Simulation summary

Formula & Space group & Case & Method & Remark & Result \\
\hline
carbon incorporated interstitially at the boundary between (131) twins in the C54 phase of TiSi₂ & - & 1.37 at./nm² of solute, a < b < c & r2SCAN meta-GGA & not checked against measurements & segregation energy at the most favourable site relative to the corresponding bulk TiSi₂ site, negative if bound -1.28 eV \\
reaction Ir(EtCp)(chd)(g) + 69/2 H2O2(g) → Ir(s) + 13 CO2(g) + 43 H2O(g) & - & chd: 1,3-cyclohexadiene & RPBE//rev-vdW-DF2 & this method missed its lab check, putting depositions too far uphill & reaction energy without zero-point or thermal corrections -110.09 eV; Δ_rG at 200 °C, p_i = 1 bar for every gas -124.15 eV; Δ_rG at 300 °C, p_i = 1 bar for every gas -126.93 eV; Δ_rG at 400 °C, p_i = 1 bar for every gas -129.63 eV \\
fluorinated (1̄11) facet of m-ZrO₂ carrying 18.0 F per square nanometre & - & reaction Zr* + 4 F* + 2 HBr(g) → Zr vacancy + ZrF2Br2(g) + 2 HF(g) at a top Zr atom (originally bonded to already come out onto the surface, 6.4 Å from its site, and has 6 F), on a reconstructed surface, cell area 1.33 nm² & RPBE//r2SCAN+rVV10 & r2SCAN+rVV10 missed its lab check on which materials etch; the surface has many rebuilt forms, and lower ones may exist; the surface is metastable, as it has a lower form & total reaction energy per atom removed 1.37 eV \\
the reaction acac* + N2H4* → Hacac* + NH2NH* on Rh(111) & - & Hacac: acetylacetone (enol), acac: acetylacetonate & harmonic transition-state theory on r2SCAN+rVV10//rev-vdW-DF2 & the same calculation in rev-vdW-DF2 missed its lab check on barriers; a lower minimum lies just before the saddle; the slab's lower magnetic state isn't used & log10 k_fwd (s⁻¹ per site, unit coverages) at 200 °C 10.3; log10 k_fwd (s⁻¹ per site, unit coverages) at 300 °C 10.6; log10 k_fwd (s⁻¹ per site, unit coverages) at 400 °C 10.8 \\
Mo3Si & Pm-3n & Pt on Si's site & DFT (PBEsol) & not checked against measurements & relative formation energy of Pt (most stable site = 0) under extreme Mo-rich conditions, at which a native defect forms at no energy cost 0.00 eV; relative formation energy of Pt (most stable site = 0) under extreme Si-rich conditions, at which a native defect forms at no energy cost 0.84 eV; formation energy above that of the most favorable Pt site, for chemical potentials at the middle of their allowed range 0.00 eV \\
4H-silicon carbide & P6₃mc & Bᵢ & HSE06 hybrid DFT & a lower state may be missing; this method missed its lab check on levels & emission linewidth at room temperature for electron capture by the +2 charge state 0.46 eV \\
silicon & Fd3̄m & periodically ordered alloy containing 1 Sn_Si per 16 Si lattice sites, electrically neutral F4̄3m cell of Si₁₅Sn, shear loading along [112̄] on (111), fully relaxed apart from the imposed shear & r2SCAN meta-GGA & - & length of the most stretched Si–Sn bond at 38.5% shear strain 2.640 Å; length of the most stretched Si–Sn bond at 40.2% shear strain 2.658 Å; length of the most stretched Si–Sn bond at 42% shear strain 2.686 Å \\
alpha-aluminum oxide & R3̄c & Ge(Al)-v(Al), charge 0, spin 1, about C1 symmetry, nucleus: O with 3 Al at 1.87 to 1.94 Å, with the most spin, mean of 2 alike & HSE06 hybrid DFT & the ground state is unsure & smallest-magnitude principal value of the ¹⁷O hyperfine tensor 35.4 MHz; principal component of A(¹⁷O) with the second-largest magnitude 35.6 MHz; ¹⁷O A-tensor eigenvalue of largest magnitude -149 MHz; core spin-polarisation contribution to A_iso(¹⁷O) 51.5 MHz \\